Simulation summary

According to transition-state theory on rev-vdW-DF2 on r²SCAN+rVV10 geometries, one sulfur atom on free-standing single-layer hexagonal BN containing a single boron vacancy (remark: not checked against measurements; only between two bound sites, not for getting free; leaving the opening costs more; rough, by a factor of ten or more; no tunnelling) has a common logarithm of the rate per second of passage over the barrier through the sheet, from where it lands, at 25 °C of -31.4 and a common logarithm of the rate per second of passage over the barrier through the sheet, from where it lands, at 400 °C of -6.7. According to transition-state theory on r²SCAN+rVV10, a single H atom on a pristine freestanding 1H-MoS2 monolayer (remark: not checked against measurements; the atom probably desorbs more easily than it passes; rough, by a factor of ten or more; no tunnelling) has a common logarithm of the rate per second of passage over the barrier through the sheet, from where it lands, at 25 °C of -3.0, a base-10 logarithm of the rate prefactor in s⁻¹ for passing through the sheet from the landing position, T = 25 °C of 13.6, a common logarithm of the rate per second of passage over the barrier through the sheet, from where it lands, at 400 °C of 6.0 and a base-10 logarithm of the rate prefactor in s⁻¹ for passing through the sheet from the landing position, T = 400 °C of 13.3. At the transition-state theory on rev-vdW-DF2 on r²SCAN+rVV10 geometries level, one Ar atom on free-standing pristine monolayer 1H-WSe2 (remark: not checked against measurements; bonds of the sheet break open; new bonds form within the sheet; assumes that the spin changes freely; rough, by a factor of ten or more; no tunnelling) shows a log10(k/s⁻¹) for crossing the permeation barrier, per pore, from the gas at 1 bar and 25 °C of -161.2 and a log10(k/s⁻¹) for crossing the permeation barrier, per pore, from the gas at 1 bar and 400 °C of -68.1. At the transition-state theory on rev-vdW-DF2 on r²SCAN+rVV10 geometries level, one Se atom on free-standing monolayer h-BN with a four-atom hole (one N and its three neighbours) whose 6 rim atoms are replaced by O (remark: not checked against measurements; the atom probably desorbs more easily than it passes; rough, by a factor of ten or more; no tunnelling) shows a common logarithm of the rate per second of passage over the barrier through the sheet, from where it lands, at 25 °C of -10.8 and a common logarithm of the rate per second of passage over the barrier through the sheet, from where it lands, at 400 °C of 1.4. At the transition-state theory on r²SCAN+rVV10 level, one HF molecule on suspended graphene containing a double vacancy whose 4 edge atoms are replaced by N (remark: not checked against measurements; rough, by a factor of ten or more; no tunnelling) shows a log10(k/s⁻¹) for crossing the permeation barrier, per pore, from the gas at 1 bar and 25 °C of -48.1, a log₁₀ of the preexponential factor A in s⁻¹ for crossing the membrane, per opening, from gas at 25 °C and 1 bar of 4.3, a log10(k/s⁻¹) for crossing the permeation barrier, per pore, from the gas at 1 bar and 400 °C of -18.8 and a log₁₀ of the preexponential factor A in s⁻¹ for crossing the membrane, per opening, from gas at 400 °C and 1 bar of 4.4. According to transition-state theory on r²SCAN+rVV10, one Se atom on isolated graphene with one C6 ring removed and the dangling bonds of its 6 rim carbons each saturated by one H (remark: not checked against measurements; the atom probably desorbs more easily than it passes; rough, by a factor of ten or more; no tunnelling) has a common logarithm of the rate per second of passage over the barrier through the sheet, from where it lands, at 25 °C of -8.5, a base-10 logarithm of the rate prefactor in s⁻¹ for passing through the sheet from the landing position, T = 25 °C of 12.3, a common logarithm of the rate per second of passage over the barrier through the sheet, from where it lands, at 400 °C of 3.1 and a base-10 logarithm of the rate prefactor in s⁻¹ for passing through the sheet from the landing position, T = 400 °C of 12.3. According to transition-state theory on HSE06-D3(BJ) on r²SCAN+rVV10 geometries, one Si atom on free-standing graphene with a 21.8° tilt boundary of pentagons and heptagons (remark: not checked against measurements; bonds of the sheet break open; a lower site may be missing; the atom probably desorbs more easily than it passes; rough, by a factor of ten or more; no tunnelling) has a common logarithm of the rate per second of passage over the barrier through the sheet, from where it lands, at 25 °C of -61.1 and a common logarithm of the rate per second of passage over the barrier through the sheet, from where it lands, at 400 °C of -20.4.